First-principles data

Formula	Space group	System	Theory	Remark	Result
La2Rh3NiAs4	P-4m2	-	PBEsol	-	D(E) averaged from about 0.4 eV below to about 0.4 eV above EF 0.629 states/eV per atom
ordered Sc₄FeIn₁.₅Ga₁.₅	I4/mmm	-	PBEsol	-	D(E) averaged from about 0.4 eV below to about 0.4 eV above EF 0.591 states/eV per atom; highest zone-center phonon frequency of the computed cell 304.7 cm-1; ΔH_mix relative to Sc₄FeGa₃ (P4/mmm) and Sc₄FeIn₃ (P4/mmm) 26.98 meV/atom
Mg₂Pt₃Si	R3̄m	neutral platinum on the magnesium site, 24-atom cell	PBEsol	-	D(E) averaged from about 0.4 eV below to about 0.4 eV above EF 0.280 states/eV per atom
Pt₂Co₃NiCu₂Ru₈	I4mm	-	PBEsol	-	D(E) averaged from about 0.4 eV below to about 0.4 eV above EF 1.276 states/eV per atom; electron spin polarization in an energy window around EF -5.02 %; largest atomic spin magnetic moment 1.021 μ_B; ΔH_mix relative to PtNi₂CuRu₄ (P4mm) and PtCo₂CuRu₄ (P4mm) 3.044 meV/atom
NbPd4	I4/m	neutral Pd vacancy, 40-atom cell	PBEsol	-	D(E) averaged from about 0.4 eV below to about 0.4 eV above EF 0.776 states/eV per atom
Ba3Ta2TiO9	P-3m1	S substituting for O (next to 2 Ta), 1 in 27	HSE06	-	D(E) averaged from about 0.4 eV below to about 0.4 eV above EF 0.214 states/eV per atom
La₃TiAl₂O₉	Cmmm	neutral oxygen vacancy (site 2 of 4), 30-atom cell	r2SCAN	doubtful: the average over energy may be far from the value at the Fermi level itself, and can even change the other way	D(E) averaged from about 0.4 eV below to about 0.4 eV above EF 0.144 states/eV per atom; electron spin polarization in an energy window around EF 55.52 %
Fe2IrZn	Cmmm	neutral Zn vacancy, 32-atom cell	PBEsol	-	D(E) averaged from about 0.4 eV below to about 0.4 eV above EF 0.909 states/eV per atom; electron spin polarization in an energy window around EF -21.12 %; net μ_spin per cell 39.81 μ_B; largest atomic spin magnetic moment 2.451 μ_B
In3GaP2Sb2	R3m	Ge substituting for Ga, 1 in 4	MVS	-	D(E) averaged from about 0.4 eV below to about 0.4 eV above EF 0.134 states/eV per atom
Ba₃Hf₂InO₉	P3̄m1	calcium-on-barium substitution (site 1 of 2), 1 in 6	rev-vdW-DF2	-	D(E) averaged from about 0.4 eV below to about 0.4 eV above EF 0.755 states/eV per atom
RuPdSi₄	R3̄m	neutral nitrogen in an interstitial position, 24-atom cell	OFR2	-	D(E) averaged from about 0.4 eV below to about 0.4 eV above EF 0.295 states/eV per atom
La₄InCl₅	P1̄	neutral lanthanum vacancy (next to 4 Cl and 2 In), 30-atom cell	SG4	-	D(E) averaged from about 0.4 eV below to about 0.4 eV above EF 0.514 states/eV per atom
YHf2N3	Immm	neutral N vacancy (site 1 of 2), 30-atom cell	HSE06	-	D(E) averaged from about 0.4 eV below to about 0.4 eV above EF 0.221 states/eV per atom
Mg3Zr2	R-3m	Cd substituting for Mg (next to 9 Mg and 3 Zr), 16.7% Cd	r2SCAN	-	D(E) averaged from about 0.4 eV below to about 0.4 eV above EF 0.668 states/eV per atom
VTa₃NbC₅	R3m	neutral tantalum vacancy (site 2 of 3), 40-atom cell	PBEsol	-	D(E) averaged from about 0.4 eV below to about 0.4 eV above EF 0.330 states/eV per atom
CaRuBi₂O₈	P2/m	nitrogen-on-oxygen substitution (site 1 of 3), 1 in 16	r²SCAN+rVV10	-	D(E) averaged from about 0.4 eV below to about 0.4 eV above EF 0.440 states/eV per atom
TaMo₃Se₆Te₂	P3m1	scandium-on-molybdenum substitution (site 2 of 3), 1 in 9	rVV10	-	D(E) averaged from about 0.4 eV below to about 0.4 eV above EF 0.417 states/eV per atom; electron spin polarization in an energy window around EF -0.56 %; largest atomic spin magnetic moment 0.158 μ_B
Ni₄CuIn	F4̄3m	neutral hydrogen in an interstitial position, 24-atom cell	HSE06	not the ground state; doubtful	D(E) averaged from about 0.4 eV below to about 0.4 eV above EF 0.584 states/eV per atom
Mg₄La₅Al	P4/mmm	neutral magnesium on the aluminum site, 40-atom cell	OFR2	-	D(E) averaged from about 0.4 eV below to about 0.4 eV above EF 1.009 states/eV per atom
ScPt₁₂Sn₃	P4/mmm	-	HSE06	-	D(E) averaged from about 0.4 eV below to about 0.4 eV above EF 0.347 states/eV per atom
Ni₅GeS₂	I4/mmm	-	LDA	-	D(E) averaged from about 0.4 eV below to about 0.4 eV above EF 0.593 states/eV per atom
Sr₂Ca₃Pd₂	P1̄	-	PBEsol	-	D(E) averaged from about 0.4 eV below to about 0.4 eV above EF 0.552 states/eV per atom
Ba₂MgAu₃Ge₄	P4̄m2	bismuth-on-germanium substitution (site 1 of 3), 1 in 16	SOGGA	-	D(E) averaged from about 0.4 eV below to about 0.4 eV above EF 0.376 states/eV per atom
Cu3AsSe4	I-42m	Ag substituting for Cu (site 2 of 2), 1 in 12	r2SCAN	-	D(E) averaged from about 0.4 eV below to about 0.4 eV above EF 0.349 states/eV per atom